Simulation summary

defect complex V_O + 2 F near the heterointerface of an amorphous HfO2 film on amorphous InGa3Zn2O8, a-HfO2 side of interface 2, d = 0.1 Å; HSE06 (remark: one site in one model; the defect moves or rebonds away from this site; a lower structure may be missing; includes a wider rearrangement of the stack; not checked against measurements); Eb (positive = bound) vs. 2 isolated interstitial F atoms 4.0 Å into a-HfO2, EF at the VBM of a-InGa3Zn2O8: 2.63 eV